Calculated properties

Task: estimate the GGA-PBE result for BaNbO3 in Pm-3m (remark: doubtful: it includes the strain energy of another functional's geometry).
Answer: energy of formation -2.8 eV per atom

In experiments on ZrO2 (monoclinic, P21/c), the mean surface energy is 1.9 J/m² (surface enthalpy, derived from experimental data).
Task: estimate the SevenNet-l3i5 (machine-learned potential) result for the (0 1 0) facet of monoclinic ZrO₂ in P2₁/c, no. 14 (7.9 Å film).
Answer: surface energy 2.0 J/m²

Task: estimate the GGA-PBEsol result for Se on the S site (SeS) (site 1 of 2) in Sc₂S₃ in C2/m, no. 12 (1 in 18).
Answer: lattice constant a 6.326 Å, lattice constant b 10.96 Å, lattice constant c 6.304 Å, mean distance from the doped site to its 4 nearest neighbours 2.656 Å and change in volume per atom 0.697 %

Q: What does PET-MAD-S 1.6 (machine-learned potential) give for a neutral Ag-on-Na antisite defect (AgNa) in NaAgSe in P4/nmm, no. 129 (24-atom cell, from the pure elements)?
A: The defect formation energy is 1.7 eV.

Task: estimate the MACE-MPA-0 (machine-learned potential) result for a neutral C vacancy (VC) (site 2 of 3) in SnSi₅C₆ in P31m, no. 157 (36-atom cell, from the pure elements).
Answer: defect formation energy 2.2 eV

Q: What does LAK give for Zn substituting for B in cristobalite-type BPO<sub>4</sub> (x_Zn = 20%)?
A: The net spin moment of the cell is 1 μB and the largest spin moment on one atom is 0.129 μB.

Task: estimate the PBE+D3 result for a sheet of AlN.
Answer: ionization potential 5.2 eV

Task: estimate the MACE-MPA-0 (machine-learned potential) result for CaCO in I4mm, no. 107.
Answer: energy of formation -1.0 eV per atom

Q: What does GGA-PBEsol give for the (101̄0) facet of PbSnS₂ in R3̄m, no. 166 (7.1 Å film)?
A: The surface energy is 0.3 J/m².

Q: What does DFT-LDA give for the (1 0 0) facet of HfMoN₂ in Pnnm, no. 58 (7.5 Å film) (remark: doubtful: it includes the strain energy of another functional's geometry)?
A: The surface energy is 2.7 J/m².

Task: estimate the HSE06 hybrid DFT result for Si on the P site (SiP) in TiPBr in P3m1, no. 156 (1 in 9) (remark: doubtful: the k-mesh, or the interpolation on it, may be too coarse).
Answer: calculated widest gap near the Fermi level 0.823 eV and calculated gap between filled and empty levels 0.204 eV

Task: estimate the GGA-PBE result for the (1 1 0) facet of HfPtBi in I4mm, no. 107 (4.8 Å film).
Answer: surface energy 1.0 J/m²

Q: What does GGA-PBE give for W on the Nb site (WNb) in TaNb₂C₃ in P3̄m1, no. 164 (1 in 8) (remark: doubtful: it includes the strain energy of another functional's geometry)?
A: The substitution energy is 1.6 eV.

Task: estimate the BLYP result for the (101̄0) facet of ZrAlN₂ in P3̄m1, no. 164 (7.8 Å film).
Answer: density of states within about 0.2 eV of the Fermi level 0.283 states/eV per atom

Q: What does r2SCAN meta-GGA give for a neutral Ga vacancy (VGa) in ScCu₂GaO₄ in P3̄m1, no. 164 (32-atom cell, from the pure elements)?
A: The defect formation energy is 6.9 eV.

Q: What does GGA-PBE give for SnGeSi₂O₈ in P1, no. 1?
A: The mean electron mass is 0.77 electron masses.

Q: What does r2SCAN meta-GGA give for a nanosheet of CeLaTe₆ in Amm2, no. 38 (1 layer)?
A: The net moment is 0.1 μB per atom.

Task: estimate the RPBE result for Ti substituting for W in WMo3N4 in P-3m1 (1 in 4) (remark: doubtful: it includes the strain energy of another functional's geometry).
Answer: substitution energy -3.2 eV

Task: estimate the PBE+D4 result for a neutral Te vacancy (VTe) (site 1 of 4) in Cd₃SeTe₂ in P3m1, no. 156 (36-atom cell, from the pure elements) (remark: doubtful: it includes the strain energy of another functional's geometry).
Answer: defect formation energy 2.2 eV

Q: What does GGA-PBE give for the (1 0 0) facet of SnSi₂Ge₃ in I4̄m2, no. 119 (4.1 Å film, hydrogen-capped)?
A: The ionization potential is 4.6 eV.

Q: What does GGA-PBE give for the (1 0 0) facet of PdNiGe in P4/nmm, no. 129 (5.4 Å film)?
A: The calculated band gap is 0.0 eV.

Task: estimate the GGA-PBE result for a sheet of 1T-PtSe2 in P-3m1 (5 layers) (remark: doubtful).
Answer: work function 4.6 eV

Task: estimate the GGA-PBEsol result for the (001) surface of PdNi5 in P2/m (6.1 Å film).
Answer: density of states within about 0.2 eV of the Fermi level 1.912 states/eV per atom, spin polarisation near the Fermi level -83.95 % and largest spin moment on one atom 0.744 μB

Task: estimate the GGA-PBEsol result for NiAs-type VP.
Answer: density of states within about 0.2 eV of the Fermi level 0.600 states/eV per atom